Computed values

formula & symmetry & system & theory & result \\
\hline
ScInZr₂C₄ & Cmmm & - & MACE-MPA-0 (machine-learned potential) & lowest optical phonon at the zone centre (negative if imaginary) 86.91 cm⁻¹ \\
Pd3In & Pm-3m & - & DFT (LDA) & lowest optical phonon at the zone centre (negative if imaginary) 128.8 cm⁻¹ \\
Al₄AsS₃ & I4/mmm & uniaxial strain ε = +2.4% along [001] & DFT-r2SCAN & lowest optical phonon at the zone centre (negative if imaginary) -102.1 cm⁻¹ \\
Mg₂Ni₃As & R3̄m & - & DFT-PBEsol & lowest optical phonon at the zone centre (negative if imaginary) 115.7 cm⁻¹ \\
Nb₄MoN₅ & Amm2 & - & DFT-PBEsol & lowest optical phonon at the zone centre (negative if imaginary) 207.8 cm⁻¹; electron-phonon coupling constant λ 0.280; electrons' mean free path at 300 K 11.21 nm \\
AuCu₂VSe₄ & P4̄2m & - & PET-OMAD-S (machine-learned potential) & lowest optical phonon at the zone centre (negative if imaginary) 47.24 cm⁻¹ \\
211 MAX phase Nb₂AlC & - & - & DFT-PBEsol & lowest optical phonon at the zone centre (negative if imaginary) 84.43 cm⁻¹ \\
YZn₂Al₃ & P6/mmm & - & DFT-PBEsol & lowest optical phonon at the zone centre (negative if imaginary) 100.6 cm⁻¹ \\